First-principles data

Within r2SCAN, V15Mn in Cmmm, No. 65 is found to have a DOS within ~0.4 eV of EF of 1.439 states/eV per atom.
Within r2SCAN, a neutral Au interstitial defect in NaCl-type indium(III) arsenide (32-atom cell) is found to have a DOS within ~0.4 eV of EF of 0.439 states/eV per atom.